Simulation summary

La<sub>2</sub>NiAg in P2<sub>1</sub>/m, monoclinic; r2SCAN; number of 4d electrons per silver atom in filled states: 9.7; band center ε_4d − E<sub>F</sub> of occupied Ag states: -5.29 eV
LaPdAgSn<sub>2</sub> in P4/nmm, tetragonal; r2SCAN; number of 5d electrons per lanthanum atom in filled states: 2.1; band center ε_5d − E<sub>F</sub> of occupied La states: -2.11 eV; number of 4f electrons per lanthanum atom in filled states: 0.2; band center ε_4f − E<sub>F</sub> of occupied La states: -1.46 eV; number of 4d electrons per palladium atom in filled states: 9.3; band center ε_4d − E<sub>F</sub> of occupied Pd states: -3.61 eV
Rb<sub>2</sub>K<sub>2</sub>ZnAs<sub>2</sub> in R-3m, rhombohedral; r2SCAN+rVV10; number of 4p electrons per rubidium atom in filled states: 6.0; barycentre of the filled part of the Rb 4p band referenced to the valence band edge E<sub>v</sub>: -11.84 eV; number of 3p electrons per potassium atom in filled states: 6.0; barycentre of the filled part of the K 3p band referenced to the valence band edge E<sub>v</sub>: -14.44 eV; number of 3d electrons per zinc atom in filled states: 10; barycentre of the filled part of the Zn 3d band referenced to the valence band edge E<sub>v</sub>: -6.68 eV
NpH<sub>2</sub>F<sub>4</sub> in P2/m, monoclinic; r2SCAN+rVV10; number of 6d electrons per neptunium atom in filled states: 1.1; barycentre of the filled part of the Np 6d band referenced to the valence band edge E<sub>v</sub>: -5.38 eV; number of 5f electrons per neptunium atom in filled states: 3.6; barycentre of the filled part of the Np 5f band referenced to the valence band edge E<sub>v</sub>: -0.92 eV; number of 1s electrons per hydrogen atom in filled states: 1.0; barycentre of the filled part of the H 1s band referenced to the valence band edge E<sub>v</sub>: -3.06 eV
Ba2PtAuN in P4/mmm; r2SCAN+rVV10; number of 5p electrons per barium atom in filled states: 5.9; band center ε_5p − E<sub>F</sub> of occupied Ba states: -14.01 eV; number of 5d electrons per platinum atom in filled states: 8.6; band center ε_5d − E<sub>F</sub> of occupied Pt states: -4.07 eV; number of 5d electrons per gold atom in filled states: 9.9; band center ε_5d − E<sub>F</sub> of occupied Au states: -4.70 eV
Zr<sub>6</sub>MnTe<sub>2</sub> in P-62m, hexagonal; r2SCAN; number of 4d electrons per zirconium atom in filled states: 3.2; band center ε_4d − E<sub>F</sub> of occupied Zr states: -1.79 eV; number of 3d electrons per manganese atom in filled states: 5.7; band center ε_3d − E<sub>F</sub> of occupied Mn states: -2.42 eV; number of 5s electrons per tellurium atom in filled states: 1.6; band center ε_5s − E<sub>F</sub> of occupied Te states: -13.15 eV
KCo<sub>3</sub>Fe(PO<sub>4</sub>)<sub>3</sub> in Pnnm, orthorhombic; r2SCAN+U; number of 3p electrons per phosphorus atom in filled states: 1.0; barycentre of the filled part of the P 3p band referenced to the valence band edge E<sub>v</sub>: -6.85 eV; number of 2p electrons per oxygen atom in filled states: 5.1; barycentre of the filled part of the O 2p band referenced to the valence band edge E<sub>v</sub>: -4.68 eV
ordered PbI<sub>1.5</sub>Br<sub>0.5</sub> in P6<sub>3</sub>mc, hexagonal; r2SCAN+rVV10; number of 6s electrons per lead atom in filled states: 2.0; barycentre of the filled part of the Pb 6s band referenced to the valence band edge E<sub>v</sub>: -6.81 eV; number of 6p electrons per lead atom in filled states: 1.5; number of 5p electrons per iodine atom in filled states: 5.3; barycentre of the filled part of the I 5p band referenced to the valence band edge E<sub>v</sub>: -1.45 eV; number of 4p electrons per bromine atom in filled states: 5.4
CsTlHg<sub>2</sub>Se<sub>4</sub> in I222, orthorhombic; r2SCAN+rVV10; number of 5p electrons per cesium atom in filled states: 6.0; barycentre of the filled part of the Cs 5p band referenced to the valence band edge E<sub>v</sub>: -7.06 eV; number of 6s electrons per thallium atom in filled states: 1.2; barycentre of the filled part of the Tl 6s band referenced to the valence band edge E<sub>v</sub>: -5.80 eV; number of 6p electrons per thallium atom in filled states: 1.6; number of 5d electrons per mercury atom in filled states: 9.9
Ag<sub>4</sub>TiS<sub>5</sub> in I4, tetragonal; r2SCAN; number of 4d electrons per silver atom in filled states: 9.7; barycentre of the filled part of the Ag 4d band referenced to the valence band edge E<sub>v</sub>: -3.59 eV; number of 3d electrons per titanium atom in filled states: 2.6; barycentre of the filled part of the Ti 3d band referenced to the valence band edge E<sub>v</sub>: -2.74 eV; number of 3p electrons per sulfur atom in filled states: 4.8; barycentre of the filled part of the S 3p band referenced to the valence band edge E<sub>v</sub>: -2.98 eV
TiNbSi<sub>2</sub>As<sub>2</sub> in P4mm, tetragonal; r2SCAN; number of 3d electrons per titanium atom in filled states: 3.0; band center ε_3d − E<sub>F</sub> of occupied Ti states: -1.98 eV; number of 4d electrons per niobium atom in filled states: 4.4; band center ε_4d − E<sub>F</sub> of occupied Nb states: -2.84 eV; number of 3p electrons per silicon atom in filled states: 2.8; number of 4s electrons per arsenic atom in filled states: 1.6
CdZn3O4 in Pmn21; r2SCAN; number of 4d electrons per cadmium atom in filled states: 9.9; barycentre of the filled part of the Cd 4d band referenced to the valence band edge E<sub>v</sub>: -6.96 eV; number of 3d electrons per zinc atom in filled states: 9.9; barycentre of the filled part of the Zn 3d band referenced to the valence band edge E<sub>v</sub>: -4.55 eV; number of 2p electrons per oxygen atom in filled states: 5.4; barycentre of the filled part of the O 2p band referenced to the valence band edge E<sub>v</sub>: -2.84 eV
CuAl<sub>2</sub>Se<sub>4</sub> in P-42m, tetragonal; r2SCAN; number of 3d electrons per copper atom in filled states: 9.6; band center ε_3d − E<sub>F</sub> of occupied Cu states: -1.91 eV; number of 3p electrons per aluminum atom in filled states: 1.7; number of 4p electrons per selenium atom in filled states: 4.6; band center ε_4p − E<sub>F</sub> of occupied Se states: -2.74 eV
CsCrP<sub>2</sub>Se<sub>3</sub>S<sub>4</sub> in C2, monoclinic; r2SCAN+rVV10; number of 5p electrons per cesium atom in filled states: 6.0; barycentre of the filled part of the Cs 5p band referenced to the valence band edge E<sub>v</sub>: -7.63 eV; number of 3d electrons per chromium atom in filled states: 4.7; barycentre of the filled part of the Cr 3d band referenced to the valence band edge E<sub>v</sub>: -1.86 eV; number of 3p electrons per phosphorus atom in filled states: 2.9; number of 4p electrons per selenium atom in filled states: 4.4
Ag<sub>2</sub>RhF<sub>8</sub> in C2/m, monoclinic; r2SCAN; number of 4d electrons per silver atom in filled states: 9.4; barycentre of the filled part of the Ag 4d band referenced to the valence band edge E<sub>v</sub>: -2.52 eV; number of 4d electrons per rhodium atom in filled states: 6.6; barycentre of the filled part of the Rh 4d band referenced to the valence band edge E<sub>v</sub>: -3.50 eV; number of 2p electrons per fluorine atom in filled states: 5.5; barycentre of the filled part of the F 2p band referenced to the valence band edge E<sub>v</sub>: -3.72 eV
BaIr<sub>2</sub>GaP in I4mm, tetragonal; r2SCAN; number of 4p electrons per gallium atom in filled states: 2.4; band center ε_4p − E<sub>F</sub> of occupied Ga states: -3.09 eV; number of 3p electrons per phosphorus atom in filled states: 3.7; band center ε_3p − E<sub>F</sub> of occupied P states: -4.93 eV
Sc<sub>6</sub>Ru<sub>5</sub>Ir in Immm, orthorhombic; r2SCAN; number of 3d electrons per scandium atom in filled states: 1.8; band center ε_3d − E<sub>F</sub> of occupied Sc states: -1.91 eV; number of 4d electrons per ruthenium atom in filled states: 7.6; band center ε_4d − E<sub>F</sub> of occupied Ru states: -1.65 eV; number of 5d electrons per iridium atom in filled states: 8.1; band center ε_5d − E<sub>F</sub> of occupied Ir states: -2.57 eV
La<sub>2</sub>Pd<sub>3</sub>Sn<sub>5</sub> in Ibam, orthorhombic; r2SCAN; number of 5s electrons per tin atom in filled states: 1.4; band center ε_5s − E<sub>F</sub> of occupied Sn states: -7.79 eV; number of 5p electrons per tin atom in filled states: 2.6; band center ε_5p − E<sub>F</sub> of occupied Sn states: -3.16 eV
SnSbBS<sub>4</sub> in P2<sub>1</sub>, monoclinic; r2SCAN+rVV10; number of 2p electrons per boron atom in filled states: 2.3; number of 3p electrons per sulfur atom in filled states: 4.5; barycentre of the filled part of the S 3p band referenced to the valence band edge E<sub>v</sub>: -2.89 eV
C11H10BrF3N2O3S in P-1; r2SCAN+rVV10; number of 2p electrons per carbon atom in filled states: 2.7; barycentre of the filled part of the C 2p band referenced to the valence band edge E<sub>v</sub>: -4.70 eV; number of 1s electrons per hydrogen atom in filled states: 0.7; barycentre of the filled part of the H 1s band referenced to the valence band edge E<sub>v</sub>: -5.51 eV; number of 2p electrons per oxygen atom in filled states: 4.8; barycentre of the filled part of the O 2p band referenced to the valence band edge E<sub>v</sub>: -2.37 eV
YAgAl4Ge2 in R-3m; r2SCAN; number of 4s electrons per germanium atom in filled states: 1.3; band center ε_4s − E<sub>F</sub> of occupied Ge states: -9.53 eV; number of 4p electrons per germanium atom in filled states: 3.2; band center ε_4p − E<sub>F</sub> of occupied Ge states: -3.51 eV
LaScPt<sub>2</sub>Zn<sub>2</sub> in P-3m1, trigonal; r2SCAN; number of 5d electrons per platinum atom in filled states: 9.2; band center ε_5d − E<sub>F</sub> of occupied Pt states: -3.36 eV; number of 3d electrons per zinc atom in filled states: 9.9; band center ε_3d − E<sub>F</sub> of occupied Zn states: -7.37 eV
In<sub>2</sub>NpSbO<sub>8</sub> in Cmmm, orthorhombic; r2SCAN; number of 5s electrons per indium atom in filled states: 0.5; barycentre of the filled part of the In 5s band referenced to the valence band edge E<sub>v</sub>: -6.15 eV; number of 5p electrons per indium atom in filled states: 0.7; barycentre of the filled part of the In 5p band referenced to the valence band edge E<sub>v</sub>: -4.38 eV; number of 6d electrons per neptunium atom in filled states: 1.4; barycentre of the filled part of the Np 6d band referenced to the valence band edge E<sub>v</sub>: -4.46 eV
FrKPo4 in P4/mmm; r2SCAN+rVV10; number of 3p electrons per potassium atom in filled states: 6.0; band center ε_3p − E<sub>F</sub> of occupied K states: -14.58 eV; number of 6p electrons per polonium atom in filled states: 4.4; band center ε_6p − E<sub>F</sub> of occupied Po states: -2.31 eV